DFT results

Task: estimate the r2SCAN result for substitutional magnesium on the silver site in In4CuAg (I422) (Mg doping level: 25%).
Answer: density of states within about 0.4 eV of the Fermi level 0.356 states/eV per atom

Task: estimate the PBEsol result for the (001) surface of ZnSn2O5 (Cmcm) (10.3 Å film).
Answer: ionization potential 6.6 eV